AM05 run on (001) orthorhombic CoPt surface (Pmma, #51), 13.7-Å-thick slab finished: total magnetic moment per atom = 1.17 μ_B/atom